- gaseous MoCp⁻, septet, anion of: (cyclopentadienyl)molybdenum: B2GP-PLYP-D3(BJ)//ωB97X-D3(BJ) electronic energy of the triplet relative to the septet 0.51 eV